Calculated properties

- K2RbLiOI2 (I4mm, tetragonal): GGA-PBEsol (remark: doubtful) orientationally averaged effective hole mass (harmonic average) 1.577 m₀
- Zr2N2O (I4/mmm): rSCAN (remark: doubtful) orientationally averaged effective hole mass (harmonic average) 0.754 m₀
- Na3Ag2H5 (C2/m, monoclinic): GGA-PBEsol (remark: doubtful) orientationally averaged effective hole mass (harmonic average) 0.786 m₀
- Bi2BaO4 (R-3m, rhombohedral): r2SCAN+rVV10 orientationally averaged effective hole mass (harmonic average) 1.093 m₀
- ordered Cs1.5Rb0.5Te (P-4m2, tetragonal): LDA orientationally averaged effective hole mass (harmonic average) 1.566 m₀, shear modulus (VRH average) 4.30 GPa, E_Hill 11.67 GPa, elastic modulus C11 19.36 GPa, elastic modulus C12 11.46 GPa
- NbScSr2O6 (Fm-3m, cubic): r²SCAN (remark: doubtful) orientationally averaged effective hole mass (harmonic average) 1.305 m₀
- B12AsP (R3m, rhombohedral): LDA (remark: doubtful) orientationally averaged effective hole mass (harmonic average) 0.763 m₀
- IrNaS2 (P-3m1, trigonal): r²SCAN orientationally averaged effective hole mass (harmonic average) 0.914 m₀
- NaCsSeO4 (I-4): GGA-PBEsol (remark: doubtful) orientationally averaged effective hole mass (harmonic average) 6.325 m₀
- Na2CsSbSeS3 (Cm, monoclinic): r2SCAN+SOC orientationally averaged effective hole mass (harmonic average) 1.940 m₀, mixing energy relative to CsNa2SbSe4 and CsNa2SbS4 in the I-42m structure 0.843 meV/atom
- BiCaKI6 (P312, trigonal): r2SCAN+D3(BJ)-ATM (remark: doubtful) orientationally averaged effective hole mass (harmonic average) 2.252 m₀
- AlCd2AgS4 (I-42m, tetragonal): r²SCAN orientationally averaged effective hole mass (harmonic average) 1.337 m₀
- Mg3CdSe2STe (Cm, monoclinic): vdW-DF3-opt1 (remark: doubtful) orientationally averaged effective hole mass (harmonic average) 0.416 m₀
- Zn2PbTe3 (Imm2, orthorhombic): GGA-PBEsol orientationally averaged effective hole mass (harmonic average) 0.349 m₀
- SnTlI3 (R-3, rhombohedral): rVV10 orientationally averaged effective hole mass (harmonic average) 0.459 m₀, shear modulus (VRH average) 1.51 GPa, E_Hill 4.41 GPa, elastic modulus C11 19.58 GPa, elastic modulus C12 17.61 GPa
- SnCd2SeS3 (Cm, monoclinic): r²SCAN (remark: doubtful) orientationally averaged effective hole mass (harmonic average) 0.563 m₀